Simulation summary

## a-Al0.5In0.5O1.29N0.14/GaN
r²SCAN with hybrid band edges results
remark: a learned potential made the glass
VBO (barrier for holes): 0.738 eV